Calculated properties

| Formula | Case | Functional | Remark | Isotropic component of the ¹⁷O hyperfine tensor [MHz] | Oxygen-17 principal hyperfine parameter A of smallest magnitude [MHz] | Intermediate-magnitude principal component of the oxygen-17 hyperfine interaction [MHz] | Principal ¹⁷O hyperfine coupling constant of largest magnitude [MHz] |
|---|---|---|---|---|---|---|---|
| InGaZnO₄ (amorphous, low density, 5.24 g/cm³) | O atom (neighbours Zn at 2.04 Å (which has 4 O), Zn at 2.09 Å (4 O), Zn at 2.09 Å (4 O), In at 2.18 Å (5 O); 2.44 Å from the defect) at interstitial H (charge 0; as H on metal; nearest metals Zn at 1.7 Å, In at 2.2 Å, Zn at 2.5 Å, Ga at 2.8 Å and In at 3.1 Å) | r²SCAN | a learned potential made the glass; the structure isn't a minimum in HSE06; this form is never the stable one in HSE06 | -41.2 | -16.4 | -16.7 | -90.7 |